| Crystal | Case | Method | Remark | Result |
|---|---|---|---|---|
| ferroelectric Pca2_1 Hf₀.₅Zr₀.₅O₂(001) film sandwiched between Ti(0001) electrodes under short-circuit conditions | 8 cation layers, ordered alloy, hcp Ti strained to match the film, abrupt interfaces, single domain, polarization referenced to cubic fluorite | PBEsol with a finer k-mesh on r2SCAN+rVV10 geometries | the same calculation in HSE06 missed its lab check; the film became distorted at an interface | n-type Schottky barrier with polarisation pointing away from the interface 0.83 eV; n-type SBH (polarization into the interface) 0.36 eV; p-type Schottky barrier with polarisation pointing away from the interface 3.18 eV; Schottky barrier for holes Φ_Bp (P toward the contact) 3.65 eV |
| wurtzite GaN | indium-on-gallium substitution paired with fluorine at an interstitial site, charge 0, spin 1/2, about C1 symmetry, nucleus: In with 4 N at 2.12 to 2.14 Å, part of the defect, 3.44 Å from the atom with the most spin | PBEsol on HSE06 geometries | this charge is never the stable one; the isotropic part lacks core polarization | isotropic part of the ¹¹⁵In hyperfine interaction -1.14 MHz; ¹¹⁵In dipolar hyperfine coupling T (A∥ = A_iso + 2T) 0.22 MHz |
| interstitial hydrogen close to the interface of amorphous Al₂O₃ with the (001) face of In₂O₃ in the bixbyite structure | site in a-Al₂O₃ at 2.1 Å from interface no. 1, bound to 1 O in the +1 state and to 1 Al in the -1 state | TASK | one site in one model; shallow levels aren't counted | stable defect charge q over the entire band gap of bixbyite-type In₂O₃ 1 e |
| bare monoclinic ZrO2(-111) | F atom (bonded to Zr of the surface) of the adsorbed product of the step WF5* → WF4* + F* (earlier: WF6 dissociates at its bond to F), coverage 0.75 per nm² | r2SCAN ΔSCF on r2SCAN+rVV10 geometries | its lab check passed, but had no case like this; the product may have lower forms | F 1s core ionization energy (relative to the vacuum level of the surface with no adsorbate, calibrated using one experimental peak) 688.74 eV |